Calculated properties

According to r²SCAN, orthorhombic CrGa2Ti8 (Immm, No. 71) has a shear modulus G of 58.2 GPa, a Young's modulus of 147 GPa, a transverse contraction ratio of 0.27, a theoretical density of 5.29 g/cm³, an inverse volume compressibility of 103 GPa and a Ranganathan–Ostoja-Starzewski anisotropy index of 0.20.
According to r²SCAN, orthorhombic AgCuY3 (Cmcm, No. 63) has a shear modulus G of 33.1 GPa, a Young's modulus of 84.4 GPa, a transverse contraction ratio of 0.27, a theoretical density of 5.91 g/cm³, an inverse volume compressibility of 62.2 GPa and a Ranganathan–Ostoja-Starzewski anisotropy index of 0.01.
According to r²SCAN, orthorhombic HfNZnZr (Cmcm, No. 63) has a shear modulus G of 97.5 GPa, a Young's modulus of 242 GPa, a transverse contraction ratio of 0.24, a theoretical density of 9.47 g/cm³, an inverse volume compressibility of 154 GPa and a Ranganathan–Ostoja-Starzewski anisotropy index of 0.19.
According to r²SCAN, rhombohedral Ga3O7P (R3m, No. 160) has a shear modulus G of 67.6 GPa, a Young's modulus of 179 GPa, a transverse contraction ratio of 0.33, a theoretical density of 4.81 g/cm³, an inverse volume compressibility of 172 GPa and a Ranganathan–Ostoja-Starzewski anisotropy index of 0.13. As measured, it has a density of 4.807 g/cm³ (single crystal, 293 K, X-ray density, single-crystal XRD).
At the r²SCAN level, orthorhombic AgBi2O8Ru (Cmmm, No. 65) shows a shear modulus G of 54.6 GPa, a Young's modulus of 146 GPa, a transverse contraction ratio of 0.33, a theoretical density of 8.01 g/cm³, an inverse volume compressibility of 144 GPa and a Ranganathan–Ostoja-Starzewski anisotropy index of 2.5.
According to r²SCAN, AgInW2O8 (P2/c) has a shear modulus G of 38.8 GPa, a Young's modulus of 104 GPa, a transverse contraction ratio of 0.34, a theoretical density of 7.89 g/cm³, an inverse volume compressibility of 110 GPa and a Ranganathan–Ostoja-Starzewski anisotropy index of 0.89.
According to r²SCAN+rVV10, trigonal Bi4Mg5Sr (P-3m1, No. 164) has a shear modulus G of 19.9 GPa, a Young's modulus of 51.3 GPa, a transverse contraction ratio of 0.29, a theoretical density of 5.86 g/cm³, an inverse volume compressibility of 40.1 GPa and a Ranganathan–Ostoja-Starzewski anisotropy index of 0.26.
According to r²SCAN, monoclinic Ca3N6TaY2 (C2/m, No. 12) has a shear modulus G of 95.4 GPa, a Young's modulus of 236 GPa, a transverse contraction ratio of 0.24, a theoretical density of 5.61 g/cm³, an inverse volume compressibility of 149 GPa and a Ranganathan–Ostoja-Starzewski anisotropy index of 0.06.
According to r²SCAN+rVV10, C13H14Co (Pc) has a shear modulus G of 7.9 GPa, a Young's modulus of 19.8 GPa, a transverse contraction ratio of 0.25, a theoretical density of 1.67 g/cm³, an inverse volume compressibility of 12.8 GPa and a Ranganathan–Ostoja-Starzewski anisotropy index of 1.0.
According to r²SCAN+rVV10, tetragonal ordered NaIn0.5Al0.5S2 (I-4, No. 82) has a shear modulus G of 10.4 GPa, a Young's modulus of 28.3 GPa, a transverse contraction ratio of 0.36, a theoretical density of 2.75 g/cm³, an inverse volume compressibility of 27.3 GPa and a Ranganathan–Ostoja-Starzewski anisotropy index of 7.2.
According to r²SCAN, orthorhombic GaMgSr3 (Cmcm, No. 63) has a shear modulus G of 14.4 GPa, a Young's modulus of 35.1 GPa, a transverse contraction ratio of 0.22, a theoretical density of 3.22 g/cm³, an inverse volume compressibility of 20.5 GPa and a Ranganathan–Ostoja-Starzewski anisotropy index of 0.32.
According to r²SCAN+rVV10, monoclinic barium hafnium sulfide (BaHfS3) (C2/m, No. 12) has a shear modulus G of 18.3 GPa, a Young's modulus of 48.6 GPa, a transverse contraction ratio of 0.33, a theoretical density of 5.43 g/cm³, an inverse volume compressibility of 45.2 GPa and a Ranganathan–Ostoja-Starzewski anisotropy index of 7.7.
According to r²SCAN, CrSi (P4/nmm) has a shear modulus G of 157 GPa, a Young's modulus of 384 GPa, a transverse contraction ratio of 0.22, a theoretical density of 5.75 g/cm³, an inverse volume compressibility of 228 GPa and a Ranganathan–Ostoja-Starzewski anisotropy index of 0.80. As measured, CrSi (FeSi type, P213) has a density of 5.44 g/cm³. As measured, CrSi (P213) has a Young's modulus of 269.78 GPa.
At the r²SCAN level, tetragonal Bi3Pd12Zn (P4/mmm, No. 123) shows a shear modulus G of 44.6 GPa, a Young's modulus of 122 GPa, a transverse contraction ratio of 0.36, a theoretical density of 12.4 g/cm³, an inverse volume compressibility of 148 GPa and a Ranganathan–Ostoja-Starzewski anisotropy index of 0.30.
According to r²SCAN, orthorhombic GaMg2N4Ta (Pmn2_1, No. 31) has a shear modulus G of 68.7 GPa, a Young's modulus of 179 GPa, a transverse contraction ratio of 0.30, a theoretical density of 5.84 g/cm³, an inverse volume compressibility of 148 GPa and a Ranganathan–Ostoja-Starzewski anisotropy index of 0.12.
At the r²SCAN level, trigonal AuPd2Sn2 (P3m1, No. 156) shows a shear modulus G of 17.4 GPa, a Young's modulus of 49.6 GPa, a transverse contraction ratio of 0.43, a theoretical density of 11 g/cm³, an inverse volume compressibility of 114 GPa and a Ranganathan–Ostoja-Starzewski anisotropy index of 2.3.
According to r²SCAN, Cu2Au5Ga (I4/mmm) has a shear modulus G of 25.5 GPa, a Young's modulus of 72.3 GPa, a transverse contraction ratio of 0.42, a theoretical density of 15.4 g/cm³, an inverse volume compressibility of 148 GPa and a Ranganathan–Ostoja-Starzewski anisotropy index of 1.0.
At the r²SCAN level, cubic AsMnMo (F-43m, No. 216) shows a shear modulus G of 93.5 GPa, a Young's modulus of 246 GPa, a transverse contraction ratio of 0.31, a theoretical density of 8.50 g/cm³, an inverse volume compressibility of 219 GPa and a Ranganathan–Ostoja-Starzewski anisotropy index of 0.03.
According to r²SCAN, monoclinic Ca2LuO6Ru (P2_1/c, No. 14) has a shear modulus G of 83.0 GPa, a Young's modulus of 212 GPa, a transverse contraction ratio of 0.28, a theoretical density of 6.04 g/cm³, an inverse volume compressibility of 159 GPa and a Ranganathan–Ostoja-Starzewski anisotropy index of 0.27.
According to r²SCAN+rVV10, tetragonal BaCuTe2 (P4/nmm, No. 129) has a shear modulus G of 15.7 GPa, a Young's modulus of 41.9 GPa, a transverse contraction ratio of 0.33, a theoretical density of 6.24 g/cm³, an inverse volume compressibility of 40.9 GPa and a Ranganathan–Ostoja-Starzewski anisotropy index of 1.4.
According to r²SCAN, hexagonal Al3C5Hf3 (P6_3/mmc, No. 194) has a shear modulus G of 174 GPa, a Young's modulus of 411 GPa, a transverse contraction ratio of 0.18, a theoretical density of 8.60 g/cm³, an inverse volume compressibility of 212 GPa and a Ranganathan–Ostoja-Starzewski anisotropy index of 0.03.
At the r²SCAN level, tetragonal Mo4Na4O16Pu (I4_1/a, No. 88) shows a shear modulus G of 20.0 GPa, a Young's modulus of 52.5 GPa, a transverse contraction ratio of 0.31, a theoretical density of 4.33 g/cm³, an inverse volume compressibility of 46.7 GPa and a Ranganathan–Ostoja-Starzewski anisotropy index of 0.24.
At the r²SCAN level, orthorhombic PPt3Sr4 (Pmm2, No. 25) shows a shear modulus G of 25.9 GPa, a Young's modulus of 66.4 GPa, a transverse contraction ratio of 0.28, a theoretical density of 7.48 g/cm³, an inverse volume compressibility of 50.4 GPa and a Ranganathan–Ostoja-Starzewski anisotropy index of 0.26.
At the r²SCAN level, CrFeAs (F-43m) shows a shear modulus G of 49.6 GPa, a Young's modulus of 122 GPa, a transverse contraction ratio of 0.23, a theoretical density of 6.67 g/cm³, an inverse volume compressibility of 74.7 GPa and a Ranganathan–Ostoja-Starzewski anisotropy index of 0.09.